Simulation summary

Q: What does PBEsol give for Ta2NbCo9 (space group P-3m1) (2.5 GPa)?
A: The average volume per atom is 11 Å³ per atom.

Task: estimate the GFN1-xTB (tight binding) result for GaAl2As3 (space group Imm2) (uniaxially strained by -1.2% along [100]).
Answer: average volume per atom 22 Å³ per atom

Task: estimate the PET-MAD-S 1.6 (machine-learned potential) result for zinc-blende SnC (space group F-43m).
Answer: average volume per atom 16 Å³ per atom

Q: What does r2SCAN give for ordered Sr0.5Ca0.5O (space group R-3m)?
A: The lowest Γ-point phonon frequency excluding acoustic modes (imaginary reported as negative) is 140.2 1/cm.

Q: What does rigid-ion Morse (force field) give for CaZnO2 (space group P-4m2) ((001) biaxial strain, ε = +0.75%) (remark: doubtful: it relaxed to a cell whose proportions differ from the given one's by over 8%)?
A: The average volume per atom is 13 Å³ per atom.

Task: estimate the MACE-MPA-0 (machine-learned potential) result for AgInCr4Se8 (space group F-43m) ((111) biaxial strain, ε = -1.5%).
Answer: average volume per atom 22 Å³ per atom

Task: estimate the PBEsol result for CoO (space group P63/mmc) (on the lattice of FeO).
Answer: net magnetization 0.0 Bohr magnetons per atom

Q: What does PET-OMat-S (machine-learned potential) give for a sheet of MoTe2 (+1.5% biaxial strain in its plane)?
A: The strain energy is 5.227 meV/atom and the average in-plane stress (tensile positive) is 1.480 N/m.